Computed values

Task: estimate the SCAN result for PtPdNi<sub>2</sub>Si<sub>4</sub> (Pm).
Answer: mean density of states in a window of roughly ±0.4 eV centred on E<sub>F</sub> 0.239 states/eV per atom

Q: What does PBE give for a neutral Al-on-P antisite (3-fold site) in Al5BN4P2 (P3m1) (36-atom cell)?
A: The mean density of states in a window of roughly ±0.4 eV centred on E<sub>F</sub> is 0.123 states/eV per atom.

Task: estimate the PBEsol result for Mn replacing Co in CoNiSi<sub>4</sub> (R-3m) (1 out of 4).
Answer: mean density of states in a window of roughly ±0.4 eV centred on E<sub>F</sub> 0.294 states/eV per atom

Task: estimate the LDA result for TaMo (Cmmm).
Answer: mean density of states in a window of roughly ±0.4 eV centred on E<sub>F</sub> 0.727 states/eV per atom

Q: What does LDA give for TiSnSe<sub>4</sub> (P-3m1)?
A: The mean density of states in a window of roughly ±0.4 eV centred on E<sub>F</sub> is 0.302 states/eV per atom.

Task: estimate the PBE+D3(BJ) result for a neutral Ti-on-Hf antisite (site 1 of 4) in Hf4TiS2Se8 (P3m1) (45-atom cell) (remark: doubtful).
Answer: mean density of states in a window of roughly ±0.4 eV centred on E<sub>F</sub> 0.175 states/eV per atom

Q: What does PBE give for Te replacing Sb (site 3 of 4) in ordered InAs<sub>0.2</sub>Sb<sub>0.8</sub> (R3m) (x_Te = 25%)?
A: The mean density of states in a window of roughly ±0.4 eV centred on E<sub>F</sub> is 0.258 states/eV per atom.

Q: What does r²SCAN give for Ir<sub>3</sub>Te<sub>5</sub>Se (Cm)?
A: The mean density of states in a window of roughly ±0.4 eV centred on E<sub>F</sub> is 0.215 states/eV per atom and the IrTe<sub>2</sub>–IrSe<sub>2</sub> mixing energy (C2/m endmembers as reference) is -5.099 meV per atom.

Task: estimate the PBE+D3(BJ) result for Br replacing S (site 2 of 5) in Ti<sub>3</sub>S<sub>5</sub>Se (P3m1) (1 out of 20).
Answer: mean density of states in a window of roughly ±0.4 eV centred on E<sub>F</sub> 0.287 states/eV per atom

Q: What does PBE give for C49 TiSi<sub>2</sub> (Cmcm)?
A: The mean density of states in a window of roughly ±0.4 eV centred on E<sub>F</sub> is 0.279 states/eV per atom.

Task: estimate the r²SCAN result for R8 Ge (R-3).
Answer: mean density of states in a window of roughly ±0.4 eV centred on E<sub>F</sub> 0.101 states/eV per atom

Q: What does PBEsol give for Ta replacing Zr in ZrV<sub>2</sub> (I4<sub>1</sub>/amd) (biaxial ε<sub>∥</sub> = +2.4% on (001), 25% Ta)?
A: The mean density of states in a window of roughly ±0.4 eV centred on E<sub>F</sub> is 1.635 states/eV per atom.

Task: estimate the MS2 result for the neutral O interstitial in SrGa<sub>2</sub> (P6/mmm) (24-site supercell).
Answer: mean density of states in a window of roughly ±0.4 eV centred on E<sub>F</sub> 0.403 states/eV per atom

Task: estimate the LDA result for Zr<sub>5</sub>SiSb<sub>3</sub> (P6<sub>3</sub>/mcm).
Answer: mean density of states in a window of roughly ±0.4 eV centred on E<sub>F</sub> 0.454 states/eV per atom

Task: estimate the GFN1-xTB (tight binding) result for neutral antisite C on the Si sublattice (3-fold site) in Ge<sub>5</sub>Si<sub>2</sub>C<sub>5</sub> (Pm) (24-site supercell).
Answer: mean density of states in a window of roughly ±0.4 eV centred on E<sub>F</sub> 0.130 states/eV per atom

Q: What does PBE give for neutral antisite Si on the Mo sublattice in MoSi<sub>2</sub> (Fmmm) (27-atom simulation cell, +0.75% equibiaxial strain parallel to (110))?
A: The mean density of states in a window of roughly ±0.4 eV centred on E<sub>F</sub> is 0.268 states/eV per atom.

Task: estimate the r2SCAN+rVV10 result for Nb<sub>2</sub>CN (C2/m).
Answer: mean density of states in a window of roughly ±0.4 eV centred on E<sub>F</sub> 0.354 states/eV per atom

Q: What does optB88-vdW give for neutral antisite W on the Ir sublattice in NbWIr<sub>2</sub>O<sub>8</sub> (Cmmm) (24-site supercell) (remark: doubtful)?
A: The mean density of states in a window of roughly ±0.4 eV centred on E<sub>F</sub> is 0.367 states/eV per atom.

Task: estimate the r²SCAN result for a neutral N-site vacancy (site 1 of 3) in ordered Hf<sub>0.2</sub>Ti<sub>0.8</sub>N (R-3m) (40-site supercell).
Answer: mean density of states in a window of roughly ±0.4 eV centred on E<sub>F</sub> 0.398 states/eV per atom

Task: estimate the PBEsol result for Ge substituting for Si (site 1 of 2) in Pd2Si (P-62m) (11.1% Ge).
Answer: mean density of states in a window of roughly ±0.4 eV centred on E<sub>F</sub> 0.203 states/eV per atom

Q: What does LAK give for BaNbS3 (P63/mmc) (remark: doubtful: the average over energy may be far from the value at the Fermi level itself, and can even change the other way)?
A: The mean density of states in a window of roughly ±0.4 eV centred on E<sub>F</sub> is 0.370 states/eV per atom.

Task: estimate the PBE result for HfTi2N3 (I4/mmm).
Answer: mean density of states in a window of roughly ±0.4 eV centred on E<sub>F</sub> 0.378 states/eV per atom

Task: estimate the rev-vdW-DF2 result for neutral interstitial Nb in WNbTe4 (P-6m2, hexagonal) (24-atom cell).
Answer: mean density of states in a window of roughly ±0.4 eV centred on E<sub>F</sub> 0.552 states/eV per atom

Task: estimate the r²SCAN result for a neutral Ti vacancy (site 3 of 3) in Ti6InAlC2 (P4/mmm) (30-atom cell) (remark: doubtful: the average over energy may be far from the value at the Fermi level itself, and can even change the other way).
Answer: mean density of states in a window of roughly ±0.4 eV centred on E<sub>F</sub> 0.611 states/eV per atom

Task: estimate the PBE result for MgFeO<sub>2</sub> (R-3m).
Answer: mean density of states in a window of roughly ±0.4 eV centred on E<sub>F</sub> 0.407 states/eV per atom, spin polarization near the Fermi level -99.95 % and maximum site-projected spin moment 3.560 Bohr magnetons

Task: estimate the r²SCAN result for Ag<sub>2</sub>Cr<sub>3</sub>Se<sub>4</sub>S<sub>2</sub>Te (P3).
Answer: mean density of states in a window of roughly ±0.4 eV centred on E<sub>F</sub> 0.327 states/eV per atom, spin polarization near the Fermi level -23.92 % and maximum site-projected spin moment 1.554 Bohr magnetons

Q: What does optB88-vdW give for the neutral C self-interstitial in Hf<sub>2</sub>NbCN<sub>2</sub> (P3m1) (24-site supercell)?
A: The mean density of states in a window of roughly ±0.4 eV centred on E<sub>F</sub> is 0.288 states/eV per atom.

Q: What does PBEsol give for neutral antisite Zr on the Ti sublattice in ordered Zr<sub>0.5</sub>Ti<sub>0.5</sub>N (R-3m) (28-site supercell)?
A: The mean density of states in a window of roughly ±0.4 eV centred on E<sub>F</sub> is 0.394 states/eV per atom.

Task: estimate the PBE result for a neutral Zr-site vacancy in Zr<sub>2</sub>CS MAX phase (P6<sub>3</sub>/mmc) (32-site supercell).
Answer: mean density of states in a window of roughly ±0.4 eV centred on E<sub>F</sub> 0.259 states/eV per atom

Task: estimate the PBE result for Hf<sub>3</sub>SnS<sub>5</sub>Se<sub>2</sub>Te (Cm).
Answer: mean density of states in a window of roughly ±0.4 eV centred on E<sub>F</sub> 0.232 states/eV per atom and Sn<sub>4</sub>S<sub>5</sub>Se<sub>2</sub>Te–Hf<sub>4</sub>S<sub>5</sub>Se<sub>2</sub>Te mixing energy (Cm endmembers as reference) 35.93 meV per atom

Q: What does LDA give for Co2Ni2AsP3 (Pmm2)?
A: The mean density of states in a window of roughly ±0.4 eV centred on E<sub>F</sub> is 0.552 states/eV per atom and the maximum zone-centre vibrational frequency of the computational cell is 393.5 cm⁻¹.

Task: estimate the MS2 result for A15 Nb<sub>3</sub>Al.
Answer: mean density of states in a window of roughly ±0.4 eV centred on E<sub>F</sub> 1.262 states/eV per atom